Simulation summary

## Ta2MnRu in P4/mmm, no. 123
RPA@PBEsol results
remark: doubtful: it includes the strain energy of another functional's geometry
formation energy: -0.30 eV/atom

## YCo2Ge2 in I4/mmm
MS0 results
remark: doubtful: it includes the strain energy of another functional's geometry
formation energy: -0.69 eV/atom

## PbGe2H6 in C2/m, no. 12
r2SCAN results
formation energy: 0.29 eV/atom

## Pd2NiPtGe2 in P-4m2, no. 115
LDA results
remark: doubtful: it includes the strain energy of another functional's geometry
formation energy: -0.47 eV/atom

## Fe2CoNi in I4/mmm, no. 139
PET-OMat-S (machine-learned potential) results
formation energy: -0.01 eV/atom

## CaRh3Sn2 in P6/mmm
LDA results
formation energy: -0.55 eV/atom

## VW in R-3m, no. 166
PBEsol results
formation energy: 0.31 eV/atom

## InB3N4 in Amm2, no. 38
MS1 results
formation energy: -0.33 eV/atom

## BaNiGe3 in I4mm, no. 107
SevenNet-l3i5 (machine-learned potential) results
formation energy: -0.45 eV/atom

## ZnPbSSe in R3m
PET-OMAD-S (machine-learned potential) results
formation energy: -0.48 eV/atom

## NiMo in Pm-3m, no. 221
r2SCAN results
formation energy: 0.34 eV/atom

## RbVN2 in Fd-3m, no. 227
PBEsol results
formation energy: -0.87 eV/atom